Simulation summary

Compound & Case & Functional & Remark & Result \\
\hline
amorphous Y2Si2O7 & reaction Y-O + NH3 → Y-NH2 + H-O of one molecule with one Y-O bond, at one 2.3 Å bond picked as typical, with the attacked Y bonded to 7 O, and the leaving O to 4 Y at angles of 98°, 105° and 125° to the bond & transition-state theory on r²SCAN+rVV10 & not checked against measurements; a learned potential made the glass; other bonds change too; may be several orders of magnitude too high; the search is unsure in glasses with a metal; the attacked bond doesn't fully break; no tunnelling or back reaction & common logarithm of the rate constant in s⁻¹ at T = 25 °C, given a molecule neighboring the bond -32.2; log10 per-bond rate (s⁻¹, equilibrated with 1 bar of gas, 25 °C) -36.1 \\
inward S diffusion step at the Ti$_5$Si$_3$(0001) surface terminated by Si and Ti & 2.1 S atoms/nm², from the lowest-energy site within 2.15 Å below the surface to the lowest-energy site at a depth of 2.15–4.3 Å & rev-vdW-DF2 & not checked against measurements & overall electronic energy barrier (w/o ZPVE) 3.58 eV; change in the energy barrier on including zero-point energy -0.02 eV; rate prefactor ν at 300 °C 6.3e+12 s⁻¹ \\
clean (10-10) facet of GaN & ordered monolayer of the carboxylic acid C9H18O2 (R-COOH → RCOO* + H*, R = octyl, H* on a surface anion), 3.04 molecules per square nanometre, with 1 in the computational cell & rev-vdW-DF2 & not checked against measurements & energy change per molecule on reaction of the gas with the uncoated surface (negative if energy is released) -3.98 eV; area-normalized reaction energy with respect to the uncoated substrate and the vapor (negative values favorable) -12.1 eV/nm² \\
TiI4 adsorbed on Al-terminated γ-TiAl(110) precovered with 8.8 CH3 per nm² & slab cell with a surface area of 1.37 nm² & r²SCAN+rVV10//rev-vdW-DF2 & the same calculation in rev-vdW-DF2 missed its lab check on clean surfaces; the surface itself rearranges; the energy of spin polarization is rev-vdW-DF2's; the layer rearranges into a lower form than its reference; the layer has a lower arrangement that the search missed; the search may have missed a lower arrangement of the layer; may include a further rebuilding of the surface; the layer is metastable; the slab's lower magnetic state isn't used; it binds differently on the clean surface & ΔE$_{ads}$ relative to the clean surface (positive = weaker adsorption) 0.21 eV \\
bare, unpassivated (-111) surface of the monoclinic polymorph of ZrO$_2$ & Cl atom (in Cl5W; bonded to W; Cl-W 2.27 Å; one of 2 alike) of reacted WCl6 (split into Cl5W (on O and Zr) and Cl (on Zr)), coverage 0.75 × 10¹⁴ cm⁻² & PBEsol ΔSCF on r²SCAN+rVV10 geometries & its lab check passed, but had no case like this; other products may be lower; less sure, as electrons probably drifted into a level that the hole pulls down & E$_B$(Cl 2p3/2) (adsorbate-free surface E$_{vac}$ = 0, calibrated to one experimental line) 204.58 eV \\
formation of [Zr(C$_6$H$_4$NO$_2$)(OH)$_3$(H$_2$O)] from [Zr(OH)$_4$(H$_2$O)$_2$] and C$_6$H$_5$NO$_2$ in aqueous solution with release of 2 H$_2$O & ligand, in any protonation state: picolinate & r²SCAN-D4/SMD//B3LYP-D4 with 12 explicit outer waters & not checked against measurements, and ωB97M-V/SMD's mean absolute error on binding constants is 2.5 log units & log K at 25 °C 5.9 \\
TiN(001)/a-ZrO$_2$/TiN(001) stack with 5.2 extra O atoms per nm² & Ti atom (bonded to 5 N at 2.06 to 2.15 Å and 1 O at 2.15 Å; bonded to the added O; 2.2 Å into the electrode from the electrode's outer plane) at interstitial O (2.3 Å into the electrode from the electrode's outer plane) in a stack & PBEsol ΔSCF on r²SCAN geometries & atoms' shifts narrowly missed their lab check; one small model of the interface; includes a wider rearrangement of the stack; atoms move off their sites & Ti 2p binding energy shift with respect to the same atom without the defect 0.07 eV; Ti 2p ΔBE, initial-state part (with defect minus without, same atom) 0.16 eV; Ti 2p ΔBE, final-state part (with defect minus without, same atom) -0.09 eV \\
β-ZrF$_4$(100) carrying one extra ZrF$_4$ formula unit & ligand transfer F* + BCl3 → Cl* + BFCl2, which hands Cl to the added Zr atom (originally bonded to 6 F), 1.54 nm² slab cell & r²SCAN+rVV10 & not checked against measurements & energy of the most stable bound configuration located relative to reactants at infinite separation -0.89 eV; reaction energy from the deepest bound state found to the separated products 0.55 eV \\
baddeleyite-type HfO$_2$ & N–N complex (N$_{\mathrm{O}}$–N$_{\mathrm{O}}$), O sites: CN = 3 to Hf, d$_{avg}$ = 2.08 Å, and CN = 3 to Hf, d$_{avg}$ = 2.08 Å, M = 1 μB (q = +3), 2 μB (q = +2), metastable at q = +2 & HISS & it has rearranged away from the named sites; the host also self-traps holes; such values missed their lab check & emission FWHM at 0 K for hole capture in charge state +2 0.63 eV \\
surface reaction HCOOH_ads → CHOH_ads + O_ads on Mo(110) with 3.6 × 10¹⁴ cm⁻² of preadsorbed PF$_3$ & slab cell with a surface area of 1.12 nm² & rev-vdW-DF2 & this method missed its lab check on clean surfaces' barriers; any barrier to entering the layer is left out & transition-state energy referenced to the vapor-phase reactant -1.47 eV \\
HfO$_2$ in the tetragonal P42/nmc structure with Sc replacing 6.25% of the cations, charge-balanced by vacancies on 1.56% of the O sites & in-plane cell vectors of the polar phase's (111) plane scaled by +2% biaxial strain, own orientation of lowest energy, one special quasi-random Hf$_{30}$Sc$_2$O$_{63}$ cell & r²SCAN+rVV10 & the tetragonal cell is distorted, and is tetragonal only on average & mean Bader charge on Sc atoms 2.12 e \\
clean GaP(110) surface & reaction Bi (adatom) + P (top layer) → Bi (top layer) + P (adatom) (incorporation of an adatom), in-plane supercell area 1.25 nm² & r²SCAN+rVV10 & - & Bader charge of the Bi adatom 0.20 e; Bader atomic charge of Bi in the outermost layer -0.04 e \\
the reactant complex of the gas-phase oxidative addition NbCp(CO)3 + SiH2Cl2 → Nb(SiH2Cl)CpCl(CO)3 & singlet & r²SCAN-D4//ωB97X-D3(BJ) & not checked against measurements & enthalpy relative to the separated reactants at 298 K -102.7 kJ/mol \\
InP(110) surface carrying 2.7 adsorbed nitrogen atoms per nm², with no adsorbates beforehand & removal of one surface atom as In(g), 1.47 nm² slab cell & RPBE//r²SCAN+rVV10 & not checked against measurements; a rebuilt layer, which a real surface needn't reach; an upper bound & minimum removal energy over the sites sampled, any ligands coming from the surface 3.18 eV \\
bare Cu(100) surface & one impact of a neutral 50 eV Ar atom, incidence along the surface normal, impact parameters of 0.95 Å and 1.75 Å with respect to two first-layer Cu atoms, surface temperature 0 K, depth counted downward from the top host atom & r²SCAN molecular dynamics & one trajectory, not a mean & kinetic energy (KE) of the substrate atoms at a simulation time of 22.8 fs 7.98 eV; kinetic energy (KE) of the substrate atoms at a simulation time of 29.3 fs 18.23 eV; kinetic energy (KE) of the substrate atoms at a simulation time of 103.9 fs 18.94 eV; kinetic energy (KE) of the substrate atoms at a simulation time of 185.5 fs 11.14 eV; kinetic energy (KE) of the substrate atoms at a simulation time of 242.4 fs 9.08 eV; kinetic energy (KE) of the substrate atoms at a simulation time of 327.8 fs 8.78 eV \\
the gas-phase ligand exchange ReF6 + Al(CH3)2Cl → ReClF5 + Al(CH3)2F & - & transition-state theory with Eckart tunneling on PBE0-D3(BJ)//ωB97X-D3(BJ) & not checked against measurements; overstated, as the saddle lies below the reactants; strong spin-orbit coupling is left out & log₁₀[k$_∞$(100 °C)/(cm³ molec⁻¹ s⁻¹)] -16.5; log₁₀[k$_∞$(200 °C)/(cm³ molec⁻¹ s⁻¹)] -16.3; log₁₀[k$_∞$(300 °C)/(cm³ molec⁻¹ s⁻¹)] -16.1; log₁₀[k$_∞$(400 °C)/(cm³ molec⁻¹ s⁻¹)] -15.9 \\